Simulation summary

Bi adatom on Mo(100) by GGA-PBEsol → shortest distance to an Mo atom at the transition state of the lowest-barrier hop 2.76 Å, Δz from the clean surface's topmost atom, at the saddle point of the hop with the lowest activation energy 2.19 Å, atoms-in-molecules (AIM) charge at the saddle point of the minimum-barrier hop -0.30 e, unsigned Hirshfeld spin moment of the adatom in the transition state for the easiest hop 0.00 μB